Computed values

CuSe [Pmmn], sheet, 1 layer by LDA => enthalpy of formation -0.01 eV atom⁻¹
Fe3Al2Si3 [P-1, triclinic], (010)-oriented surface, film 11.8 angstroms in thickness by BLYP (remark: doubtful: it includes the strain energy of another functional's geometry) => surface energy σ 1.14 J/m2